crystal, space group, case, method, result, experiment
cubic perovskite potassium manganese trifluoride, -, -, PBE, elastic constant C33 99.9 GPa; elastic constant C44 23.1 GPa; elastic constant C66 23.1 GPa, "C44 = 25.6 GPa (perovskite, single crystal, 298 K, Brillouin light scattering)"
Hg3Cs2I8, "Cm, #8", after r2SCAN+rVV10 structural relaxation, G0W0@r²SCAN, calculated energy band gap 3.4 eV, -